Compound; Symmetry; System; Method; Remark; Result; measured
indium gallium antimonide In5GaSb6; C2, #5; (100) facet, film 13.7 angstroms in thickness; TM; doubtful: it includes the strain energy of another functional's geometry; surface energy 0.5 J/m²; -
barium magnesium yttrium selenide Ba3MgY3Se8; R-3m, #166; neutral yttrium-site vacancy, calculated in a cell of 30 atoms; r2SCAN; -; density of states within about 0.4 eV of the Fermi level 0.307 states/eV per atom; -
t-zirconium dioxide; -; -; MS2; -; "theoretical widest gap near the Fermi level 4.452 eV; theoretical gap between filled and empty levels 4.452 eV"; band gap 5.8 eV (tetragonal)
TaW3SSe7; Pm, #6; -; rev-vdW-DF2; -; density of states within about 0.4 eV of the Fermi level 0.275 states/eV per atom; -
scandium cobalt tin germanide ScCo4Sn2Ge4; I-42m, #121; -; r2SCAN; -; volume 16 Å³ per atom; -
MgCdZnSe3; P3m1; P substituting for Se (next to 1 Cd and 3 Mg), 1 in 12; HSE06; doubtful: it includes the strain energy of another functional's geometry; substitution energy 3.2 eV; -
strontium copper oxide SrCuO2; Cmcm, #63; rubidium incorporated on the strontium sublattice, x_Rb = 12.5%; PBEsol+DMFT; -; "largest lasting moment of a d shell in the paramagnet 0.591 μB; largest instantaneous moment of a d shell 0.902 μB"; -
LaFeSnN; P4/nmm; -; SOGGA; -; theoretical band gap 0.0 eV; -
calcium manganese iodide Ca2MnI6; -; two-dimensional (2D) nanosheet; r2SCAN; -; "lattice constant a 7.625 Å; height between the outermost atoms 3.445 Å"; -
calcium magnesium oxide Ca2MgO3; Immm, #71; (001) facet, film 4.9 angstroms in thickness; rMS-RPBEl; -; ionization potential 2.8 eV; -
Ti3NSe; Cmcm, #63; -; HSE06; doubtful: it includes the strain energy of another functional's geometry; formation energy -1.3 eV per atom; -
BaLaZn2Si2; P-3m1; Ga substituting for Zn, 1 in 8; r2SCAN; -; density of states within about 0.4 eV of the Fermi level 0.457 states/eV per atom; -
rubidium potassium silver phosphide RbKAgP; P21/m, #11; neutral silver-site vacancy, 32-atom host supercell, chemical potentials taken from the elemental phases; HSE06; doubtful: it includes the strain energy of another functional's geometry; formation energy 1.8 eV; -
orthorhombic iron disilicide; -; -; r2SCAN+rVV10; -; "theoretical widest gap near the Fermi level 0.920 eV; theoretical gap between filled and empty levels 0.920 eV"; band gap 0.87 eV (β, pseudo-direct, approximate)
TiNb2Mo3 intermetallic; P4/mmm, #123; (110) facet, film 6.7 angstroms in thickness; PBEsol; -; surface energy 2.7 J/m²; -
In3As2Sb; Pmm2, #25; neutral indium-site vacancy (site 3 of 4), calculated in a cell of 24 atoms; SCAN; -; theoretical gap between filled and empty levels 0.000 eV; -
ytterbium copper arsenide YbCuAs2; P4/nmm, #129; silicon incorporated on the arsenic sublattice (8-fold site), sublattice concentration 1/16; r2SCAN; -; "lattice constant a 3.876 Å; lattice constant c 9.803 Å; mean distance from the doped site to its 8 nearest neighbours 2.856 Å; change in volume per atom -0.392 %"; -
niobium sulfide Nb3S4; P63/m, #176; ruthenium incorporated on the niobium sublattice, sublattice concentration 1/12; PET-OMat-S (machine-learned potential); -; substitution energy 2.1 eV; -
Co3Ni intermetallic; Pmmn, #59; (100) facet, film 11.9 angstroms in thickness; optB88-vdW; doubtful: it includes the strain energy of another functional's geometry; surface energy 2.6 J/m²; -
Sc2PBi; R-3m, #166; hafnium incorporated on the scandium sublattice, sublattice concentration 1/14; r2SCAN-L; -; density of states within about 0.4 eV of the Fermi level 0.383 states/eV per atom; -
Sr2Pd3P3; Immm; -; r2SCAN; -; density of states within about 0.4 eV of the Fermi level 0.342 states/eV per atom; -
YbHCl; P4/nmm, #129; -; HSE06; doubtful: two programs disagree under PBEsol; theoretical band gap 2.8 eV; -
(100)-oriented CdBiS2Cl surface; C2/m, #12; film 12.7 angstroms in thickness; HSE06; -; "mean distance to the nearest neighbour 2.558 Å; distance between the film's outermost nuclei 11.23 Å; shortest distance between two atoms 2.454 Å"; -
lithium calcium antimonide LiCaSb; Pnma, #62; (001) facet, film 8.2 angstroms in thickness; r2SCAN; -; theoretical smallest direct gap 1.247 eV; -
Ru2RhCoAl4 intermetallic; R3m, #160; (11-20) facet, film 8.3 angstroms in thickness; r2SCAN-L; -; density of states within about 0.2 eV of the Fermi level 0.661 states/eV per atom; -
MgSc3Fe8 intermetallic; R3m, #160; neutral magnesium-on-scandium antisite (next to 12 Fe, 1 Mg and 3 Sc), calculated in a cell of 36 atoms; r2SCAN+rVV10; -; "density of states within about 0.4 eV of the Fermi level 0.789 states/eV per atom; spin polarisation near the Fermi level -52.95 %; net spin moment of the cell 49.03 μB; largest spin moment on one atom 2.635 μB"; -
Sr2Mg2Ag3AuZn2; C2; -; PBEsol; -; "mean distance from Ag to its 5 nearest neighbours 2.795 Å; mean distance from Au to its 5 nearest neighbours 2.769 Å"; -
(101)-oriented Ra2TeF2 surface; I4/mmm, #139; film 8.5 angstroms in thickness; HSE06; -; surface energy 0.4 J/m²; -
rubidium silver fluoride RbAgF2; R-3m, #166; -; PBEsol; -; "shear modulus (Hill average) 3.33 GPa; Young's modulus (Hill average) 9.41 GPa; elastic constant C11 17.25 GPa; elastic constant C12 11.60 GPa; elastic constant C13 20.42 GPa"; -
barium calcium palladium oxide Ba2CaPd3O6; Fmmm, #69; bismuth incorporated on the palladium sublattice (site 2 of 2), sublattice concentration 1/6; LDA+U; doubtful: the moment doesn't fit the electron count, so bands are partly filled on this k-mesh; "net spin moment of the cell 0.748 μB; largest spin moment on one atom 0.254 μB"; -
B2 VRu; Pm-3m, #221; indium incorporated on the vanadium sublattice, x_In = 6.25%; TASK; -; density of states within about 0.4 eV of the Fermi level 1.295 states/eV per atom; -
IrAg2Zn5 intermetallic; C2/m, #12; neutral zinc-on-iridium antisite, calculated in a cell of 32 atoms; PBEsol; -; density of states within about 0.4 eV of the Fermi level 0.295 states/eV per atom; -